Calculated properties

LiPd2Sn (Fm-3m)
functional: TASK
remark: not checked against measurements; the lattice has imaginary phonons at 295 K in one or more functionals
ballistic conductance per unit area across the (001) plane: 0.910 ×10¹⁵ S/m²
ballistic conductance per unit area across the (110) plane: 0.899 ×10¹⁵ S/m²
ballistic conductance per unit area across the (111) plane: 0.918 ×10¹⁵ S/m²
direction-averaged specific Sharvin conductance: 0.907 ×10¹⁵ S/m²

anatase TiO2 with 1 Ga for Ti and 1 Ta for Ti in 8 formula units, lowest arrangement found, stress-free, space group P-42m, the ideal anatase cell's axes a ≤ b, single domain at 0 K and fixed strain
functional: PBEsol
remark: the same calculation in r2SCAN+rVV10 missed its lab check
mean static relative permittivity: 42.2
a-axis static dielectric constant: 51.2
static dielectric constant along b: 51.2
c-axis static dielectric constant: 24.1

monoclinic HfO<sub>2</sub> (P2<sub>1</sub>/c, #14), Y-Si pair (Y<sub>Hf</sub>–Si<sub>Hf</sub>), charge -1, C1 symmetry, local vibrational mode: the 3rd highest of 3, mainly a stretch of O-Si
functional: RPBE at r2SCAN's lattice
remark: its lab check passed, but had no case like this; the structure may be metastable in r2SCAN; may lie within the host's longitudinal optical band
harmonic wavenumber: 814 1/cm

amorphous InGaZnO<sub>4</sub>, In atom (neighbours O at 2.11, 2.15, 2.21 and 2.37 Å; H at 1.73 Å; nearest metal Zn at 3.06 Å; 1.73 Å from the defect) at interstitial H (charge -1; as H on metal; nearest metals In at 1.7 Å, Ga at 2.4 Å, In at 2.6 Å, In at 3.1 Å and In at 3.2 Å)
functional: HSE06 on r2SCAN geometries
remark: such values missed their lab check, which had only other elements; a learned potential made the glass; usually not the lowest form at this charge
¹¹⁵In quadrupolar coupling constant C_Q: -356 MHz
quadrupolar asymmetry parameter η<sub>Q</sub>: 0.59

α-cristobalite SiO2(101) with 4.9 single silanols per nm², O atom (in C7H12HfNO; bonded to H and Hf; accepting an H bond from O, donating an H bond to O) of the adsorbed product of the step O-Hf(C5H5)(NMe2)2* + H2O → O-Hf(C5H5)(NMe2)(OH)* + HNMe2 (earlier: HfCp(NMe2)3 binds at O-H and loses NMe2 as HNMe2), coverage 0.61 per nm²
functional: HSE06 ΔSCF on r2SCAN+rVV10 geometries
remark: not checked against measurements; the product may have lower forms
O 1s CLS relative to O coordinated to 2 H in an isolated H<sub>2</sub>O molecule: -2.65 eV

surface reaction AlBr(ads) → Al(ads) + Br(ads) on Al/Sc-terminated Al<sub>3</sub>Sc(111)
functional: harmonic transition-state theory on RPBE//rev-vdW-DF2
log₁₀ of the forward rate constant k<sub>f</sub> (s⁻¹) at 200 °C: 8.1
log₁₀ of the forward rate constant k<sub>f</sub> (s⁻¹) at 300 °C: 8.9
log₁₀ of the forward rate constant k<sub>f</sub> (s⁻¹) at 400 °C: 9.4
base-10 logarithm of the per-site reverse rate constant in s⁻¹ at 300 °C and unit coverages: 10.3
log10 γ at 300 °C, γ = reaction probability per gas-surface collision: 0.0

clean Mo(110), reaction [C4H9O3P]H* + MoOCl4 → [C4H9O3P]MoOCl3* + HCl at a full inhibitor layer of butylphosphonic acid (bound by BuPO3H2 → PC4H10O3* + ½ H2; 5.9 per nm²), less one molecule per cell,, simulation cell cross-section 1.54 nm²
functional: optB88-vdW//r2SCAN+rVV10
remark: not checked against measurements; from a constrained structure, not a true saddle; its electronic state is in doubt; the reference layer relaxed to a lower form
ΔE‡ relative to the separated reactants: 0.97 eV

interstitial N at the coincidence interface of NiAl(110) with Ta-terminated WC-type TaN(0001), energetically preferred interstitial site, solute coverage of one atom per 1.51 nm², surface unit cells matched 13:20, relative rotation 16.1°, 1.5% and -0.6% strain on TaN
functional: r²SCAN
remark: not checked against measurements; an idealized interface, with no sites tried inside the TaN
ΔE<sub>seg</sub> (bulk interstitial reference in NiAl, negative = segregation favored): -2.81 eV

N<sub>2</sub>_ads → 2 N_ads on MoSi<sub>2</sub>(112) (tetragonal, Si-terminated, N precoverage 9.7 nm⁻²), cell cross-section 1.24 nm^2
functional: optB88-vdW//rev-vdW-DF2
remark: the same calculation in rev-vdW-DF2 missed its lab check on clean surfaces' barriers; the surface itself rearranges; the layer rearranges into a lower form than its reference; the layer has a lower arrangement that the search missed; may include a further rebuilding of the surface
reverse barrier referenced to the products adsorbed separately: 1.82 eV

aqueous ligand exchange [La(H<sub>2</sub>O)<sub>9</sub>]³⁺ + C<sub>2</sub>O<sub>4</sub>²⁻ → [La(C<sub>2</sub>O<sub>4</sub>)(H<sub>2</sub>O)<sub>7</sub>]⁺ + 2 H<sub>2</sub>O, ligand, in any protonation state: oxalate
functional: r2SCAN-D4/SMD//B3LYP-D4 with no outer waters
remark: the same calculation in ωB97M-V/SMD missed its lab check; the method's mean absolute error on like measurements is 8.8 log units
log K for binding at 25 °C: 12.3

adsorbate-free Mo(110) against non-crystalline Si<sub>3</sub>N<sub>4</sub> with 4.3 NH<sub>2</sub> and 4.3 NH per square nanometre, initial uptake of MoO2Br2 after the inhibitor bis(dimethylamino)dimethylsilane (100 Pa; a layer with a one-molecule gap in each cell wherever it stays), partial pressure of the precursor: 10 Pa
functional: transition-state theory on optB88-vdW//r2SCAN+rVV10 (no better than guessing on published processes)
remark: r2SCAN+rVV10 missed its lab check on sticking probabilities; first steps on ideal surfaces, not a film's selectivity; one patch of a glass that a learned potential made; the slab has a lower form; this approach missed its lab check on selectivity; uptake on Mo(110) is rough
log10[uptake rate on Mo(110) / uptake rate on Si<sub>3</sub>N<sub>4</sub>] at 250 °C: 0.0
log10[uptake rate on Mo(110) / uptake rate on Si<sub>3</sub>N<sub>4</sub>] at 400 °C: 0.0
log10[uptake rate on Mo(110) / uptake rate on Si<sub>3</sub>N<sub>4</sub>] at 550 °C: 0.1

wurtzite GaN doped with 25% In on the cation sites, unstressed, one Ga<sub>36</sub>In<sub>12</sub>N<sub>48</sub> SQS, uniform polarity inversion across the flat-layer hexagonal state
functional: r²SCAN
remark: the same calculation in r2SCAN+rVV10 missed its lab check; real films switch at far lower fields
intrinsic E<sub>c</sub> from the steepest slope of the path (forward): 36.6 MV/cm
ideal coercive field from the steepest point of the switching energy profile, backward: 36.0 MV/cm

4H-SiC (P63mc), Na on Si's site, 4H polytype, quasi-cubic (k) Si site, charge -3
functional: HSE06
remark: from a small supercell, whose images affect the defect strongly
smallest eigenvalue of the on-site force-constant matrix of Na: 9.6 eV/Å²
intermediate principal value of the onsite force-constant tensor Φ<sub>ii</sub> of the sodium atom: 10.6 eV/Å²
largest eigenvalue of the on-site force-constant matrix of Na: 10.6 eV/Å²

the transition state of the gas-phase reaction MoCl5 + Si(OH)(OSiH3)3 → Mo(OH)Cl4 + SiCl(OSiH3)3, doublet path; second reactant: a molecular model of a lone silanol; surface modeled: silica
functional: ωB97X-D3(BJ)
interatomic distance R(Mo-Cl) of the cleaving bond: 2.47 Å
breaking-bond Mo-Cl MBO: 0.66
interatomic distance R(Si-O) of the cleaving bond: 1.85 Å
breaking-bond Si-O MBO: 0.74
incipient Mo–O bond distance: 2.04 Å
MBO of the forming Mo–O bond: 0.55

Al-terminated Al<sub>3</sub>Ti(110) slab with one Pt atom substituted for Al in its uppermost atomic plane
functional: rev-vdW-DF2
height of the platinum atom over the uppermost atoms of the pristine surface: -0.16 Å
off-center displacement of Pt: 0.16 Å
distance from the platinum atom to its nearest aluminum neighbor: 2.51 Å
distance from the platinum atom to its nearest titanium neighbor: 2.78 Å
net Bader charge of Pt: -2.29 e
maximal displacement magnitude among host atoms: 0.10 Å

wurtzite GaN (P6<sub>3</sub>mc, #186), Zn dopant on a Ga site, charge 0, spin 1/2, about Cs symmetry, nucleus: Ga with 4 N at 1.93 to 1.95 Å, 1.95 Å from the atom with the most spin
functional: PBEsol on HSE06 geometries
nuclear quadrupole coupling constant (NQCC) of gallium-69: 4.08 MHz
Voronoi atomic spin population ρ: 0.000 electrons

gaseous CBr3, name: tribromomethyl radical
functional: ωB97M-V//ωB97X-D3(BJ)
C 2p contribution to the hole orbital after ionisation without geometry relaxation: 47 %
Br 4p contribution to the hole orbital after ionisation without geometry relaxation: 46 %
RMS radius of the orbital vacated by vertical ionization: 1.8 Å

gas-phase dissociation BMe(OH)2 → BMe(OH) + OH
functional: ωB97M-V//ωB97X-D3(BJ)
remark: not checked against measurements
bond strength (BDE, 0 K): 6.35 eV

B1 MgO, Fe dopant on a Mg site, energetically preferred configuration in each charge state
functional: DD-r2SCAN
remark: the supercell may bias an open shell's anisotropy; not checked against measurements
triply degenerate eigenvalue of the elastic dipole tensor (q = +1, E<sub>F</sub> = E<sub>v</sub>, > 0 for dilatation of the crystal): 0.6 eV

CsCl-type OsAl(110) with one F adatom per surface cell, simulation cell covering 102 Å² of surface
functional: r²SCAN
remark: not checked against measurements; the bare face reconstructs in this cell
k∥-conserving fraction of electron reflection: 0.45
proportion of electrons scattered into another band on reflection: 0.43

diamond cubic Si (Fd-3m, #227), S-N pair (S<sub>Si</sub>–N<sub>Si</sub>), in the q = +1 charge state
functional: r²SCAN
remark: such values missed their lab check; one k-point can split like atoms by about 0.3 eV; the frozen core may make Si's shifts 10 to 20% too large
initial-state Si 2p core-level shift (CLS) in binding energy vs. pristine bulk, mean over 3 atoms 2.6 Å from the defect centre: 1.07 eV
initial-state Si 2p core-level shift (CLS) in binding energy vs. pristine bulk, mean over 3 atoms 3.2 Å from the defect centre: 1.12 eV
initial-state Si 2p core-level shift (CLS) in binding energy vs. pristine bulk, mean over 5 atoms 3.8 Å from the defect centre: 0.37 eV
initial-state Si 2p core-level shift (CLS) in binding energy vs. pristine bulk, mean over 2 atoms 4.0 Å from the defect centre: 0.38 eV
initial-state Si 2p core-level shift (CLS) in binding energy vs. pristine bulk, mean over 3 atoms 4.7 Å from the defect centre: 0.06 eV

clean Ru(0001), ordered monolayer of the phosphonic acid C8H19O3P (R-PO(OH)2 → RPO3* + H2, R = octyl)
functional: rev-vdW-DF2
remark: not checked against measurements; a small difference, which magnifies errors
ΔE<sub>rxn</sub> per additional molecule for a coverage change from 3.17 to 3.97 nm⁻² (exothermic if negative): -3.2 eV
ΔE<sub>rxn</sub> per additional molecule for a coverage change from 3.97 to 4.54 nm⁻² (exothermic if negative): -2.4 eV

a 2-atom Ni cluster on bare α-Al2O3(0001), lowest form found, unreacted with the surface
functional: HSE06+D3(BJ)//r2SCAN+rVV10
remark: the same calculation in r2SCAN+rVV10 missed its lab check; the flat form isn't level
binding energy per atom relative to isolated adatoms (positive = bound): 0.55 eV
E<sub>detach</sub> (one atom to an isolated adatom): 1.10 eV
E<sub>b</sub>/n relative to isolated gas-phase atoms (positive = bound): 2.30 eV

a-In–Ga–Zn–O with cation ratio In:Ga:Zn = 1:3:2, O atom (bonded to 2 Ga and 1 Zn; 2.43 Å from the defect) at an O vacancy (charge +2; the missing O was bonded to 2 In, 1 Ga and 1 Zn; nearest metals Ga at 2.1 Å, In at 2.3 Å, Zn at 2.5 Å, In at 2.7 Å and Ga at 3.6 Å)
functional: r²SCAN
remark: not checked against measurements; a learned potential made the glass; includes a lasting rearrangement of the glass; without the cell's charged background, about 0.2 eV higher per unit of positive charge; with the core hole its sign may differ
initial-state chemical shift of the O 1s binding energy from its mean in the defect-free film: 0.23 eV
initial-state ΔBE(O 1s) vs. the same atom without the defect: 0.61 eV

amorphous TiO<sub>2</sub> with 4.1×10¹⁴ OH/cm², reaction C5H7O2* + H* → Hacac at a full inhibitor layer of acetylacetone (enol) (bound by Hacac + OH* → C5H7O2* + H2O; 2.0 per nm²), simulation cell cross-section 1.46 nm²
functional: transition-state theory on HSE06-D3(BJ)//r2SCAN+rVV10
remark: r2SCAN+rVV10 missed its lab check on layers' densities and losses; one patch of a glass that a learned potential made
Arrhenius desorption energy E<sub>des</sub> of the gaseous product, T = 250 °C: 1.51 eV
log10 k<sub>des</sub> (k<sub>des</sub> in s⁻¹) for the gaseous product at 250 °C: 3.5

gaseous Sn(nBu)Cl3, name: butyltrichlorotin
functional: ωB97X-D3(BJ)
Sn–C distance (center to ligand): 2.113 Å
Sn–Cl distance (center to ligand): 2.301 Å
θ<sub>min</sub>(C–Sn–Cl): 112 deg
largest C–Sn–Cl bond angle: 114 deg
smallest angle between two Sn–Cl bonds at the same Sn atom: 106 deg
largest ∠Cl–Sn–Cl: 107 deg

the gas-phase dissociation Zn(NCO)⁺ → Zn + NCO⁺
functional: ωB97M-V//ωB97X-D3(BJ)
remark: not checked against measurements
energy change on dissociation at 0 K: 4.68 eV

RhCl(PF₃)₂ adsorbed on H-precovered Rh(111) with 12.7 H atoms per nm², in-plane cell area 1.57 nm²
functional: optB88-vdW//rev-vdW-DF2
remark: the same calculation in rev-vdW-DF2 missed its lab check on clean surfaces; it may split as it lands
weakening of adsorption relative to the clean surface (positive if weaker): 0.36 eV

ZrO<sub>2</sub> with the monoclinic P21/c structure, Pb acceptors on 9.38% of the cation sublattice, O-site vacancies (4.69%) providing charge compensation, stress-free, Zr<sub>29</sub>Pb<sub>3</sub>O<sub>61</sub> SQS supercell, one configuration
functional: LDA
remark: not checked against measurements
average high-frequency dielectric constant ε<sub>∞</sub>: 5.58

η2-CuAl
functional: PBEsol
remark: not checked against measurements
ρλ product (constant mean free path), xx, along a: 14.6 ×10⁻¹⁶ Ω m²
ρ<sub>yy</sub> λ along b in the constant-mean-free-path approximation: 10.8 ×10⁻¹⁶ Ω m²
resistivity–mean-free-path product ρλ, zz, constant-λ approximation: 11.9 ×10⁻¹⁶ Ω m²
resistivity–mean free path product ρλ, xz component, constant-λ approximation: 1.88 ×10⁻¹⁶ Ω m²
(ρ₀λ)_avg, average over transport directions, constant mean free path: 12.0 ×10⁻¹⁶ Ω m²

polar Pca2₁ phase of HfO<sub>2</sub> with 6.25 cat.% Al and compensating vacancies on 1.56% of O sites, biaxially strained (0%) (111) film, single Hf<sub>30</sub>Al<sub>2</sub>O<sub>63</sub> SQS, coherent polarization reversal through the tetragonal structure
functional: r²SCAN
remark: not checked against measurements; the tetragonal structure is distorted
energy barrier for polarization reversal: 50.4 meV per formula unit
energy of the polarization-reversed state with respect to the starting state, for a fixed dopant arrangement: 35.9 meV per formula unit
half the switched polarization along c: 41.6 μC/cm2

β-Si<sub>3</sub>N<sub>4</sub>, P dopant on a N site, at the 6h position with 3 Si nearest neighbours, average bond length 1.74 Å
functional: G₀W₀@r2SCAN + r2SCAN relaxation energies
remark: the host's gap may be too narrow; not converged with the cell's size; not checked against measurements
(+/0) donor level above the valence band: 0.93 eV
(0/2−) transition level above the valence band: 5.48 eV